Calculated properties

compound  case  functional  remark  W 4f7/2 binding energy shift relative to W bonded to 6 F in gas-phase WF6, with the work function of the adsorbate-free surface added [eV]  tungsten 4f7/2 chemical shift (initial-state part, relative to tungsten bonded to 6 F in WF6 vapour, after adding the work function of the surface without adsorbates) [eV]  screening contribution to the W 4f7/2 binding energy shift with respect to W bound to 6 F in gaseous WF6, with the work function of the adsorbate-free surface added [eV]
bare NiAl(110) surface  W atom (in F5W; bonded to 5 F, and to Ni of the surface) of reacted WF6 (split into F5W (on Al and Ni) and F (on Al)), surface coverage 1.08 nm⁻²  r2SCAN ΔSCF on r2SCAN+rVV10 geometries  not checked against measurements; other products may be lower; less sure for a transition metal in a compound  -7.53  -2.94  -4.59
Ru(0001), with a quarter layer of O in hcp hollows (2×2)  W atom (bonded to 6 F, and to O of the surface) of intact adsorbed WF6, coverage 0.99 per nm²  r2SCAN ΔSCF on r2SCAN+rVV10 geometries  not checked against measurements; partly dissociated, with a bond stretched by over 18%; a bond of the surface opens; less sure for a transition metal in a compound  -5.78  -2.44  -3.34